First-principles data

Compound & Space group & Method & Average distance from the Nb site to its 16 nearest neighbors [Å] \\
\hline
Co4NbZrSi4 & C2/m & PBEsol & 2.915 \\